{"formula": "NaAg2IrCl6", "sg": "R-3", "case": "193Ir Mössbauer spectrum", "xc": "r²SCAN", "Mössbauer quadrupole splitting of iridium [mm/s]": -0.10, "V_zz(Ir) [×10²¹ V/m²]": -0.63, "(V_xx − V_yy)/V_zz at the Ir site": 0.00}
{"formula": "Mg2RhIr2Zn5", "sg": "P4/mbm", "case": "193Ir Mössbauer spectrum", "xc": "r²SCAN", "Mössbauer quadrupole splitting of iridium [mm/s]": -1.56, "V_zz(Ir) [×10²¹ V/m²]": -9.36, "(V_xx − V_yy)/V_zz at the Ir site": 0.70}